Simulation summary

Zr₃GeO₈ in Pmmm, orthorhombic was studied in LAK, where its effective mass of electrons equals 0.39 m_e. Within GGA-PBE, MgBeSe2 in P63mc is found to have an effective mass of electrons of 0.21 m_e. Within GGA-PBEsol, Hf₃ZrO₈ in P-4m2, tetragonal ((110) plane strained biaxially by +3%) is found to have an effective mass of electrons of 1.00 m_e. Within GGA-PBEsol, Ag₂PbGeO₄ in Ama2, orthorhombic is found to have an effective mass of electrons of 1.03 m_e. layered LiNbO₂ ((11-20) plane strained biaxially by +2%) was studied in GGA-PBEsol, where its effective mass of electrons equals 1.36 m_e. K₃GaSe₃ in P2₁/c, monoclinic ((010) plane strained biaxially by -3%) was studied in GGA-PBE, where its effective mass of electrons equals 0.30 m_e. Within revPBE, Zn₂ScAl₃O₈ in Cm, monoclinic is found to have an effective mass of electrons of 0.37 m_e. BaSrHf₂O₆ in Imm2, orthorhombic (at 20 GPa) was studied in DFT-LDA, where its effective mass of electrons equals 0.56 m_e. Within GGA-PBEsol, Cd₂SSe in R3m, rhombohedral ((0001) plane strained biaxially by +1.5%) is found to have an effective mass of electrons of 0.07 m_e. A 2D slab of InGaSSe (under an in-plane biaxial strain of -1%) was studied in MS2, where its effective mass of electrons equals 0.22 m_e. K₂PtC₂ in P-3m1, trigonal ((0001) plane strained biaxially by +1%) was studied in GGA-PBE, where its effective mass of electrons equals 0.27 m_e. ScLuAl₂O₆ in I-42m, tetragonal was studied in GGA-PBE, where its effective mass of electrons equals 1.31 m_e.